Computed values

ωB97X-D3(BJ) gives the gas-phase reaction between SiH3N(CH3)2 and atomic F yielding SiH3N(CH2)(CH3) and HF by abstraction a F-H distance (new bond in the second product) of 0.93 Å, a F-H Mayer bond order (new bond in the second product) of 0.97 and a Hirshfeld charge on the F in the second product of -0.22 e.